Computed values

According to r²SCAN+D3(BJ), triclinic Al2Si4S11 (P-1, no. 2) has a volume of 24 Å³/atom.
At the GGA-PBEsol level, VNi7Ge2 (I4/mmm) (at 6 GPa) shows a volume of 12 Å³/atom.
According to MACE-MPA-0 (machine-learned potential), orthorhombic MnCo3Pd (Imm2, no. 44) ((010)-plane biaxial strain: -3.6%) has a volume of 12 Å³/atom.
At the DFT-LDA level, cubic TaPdCuIn (F-43m, no. 216) shows a volume of 15 Å³/atom.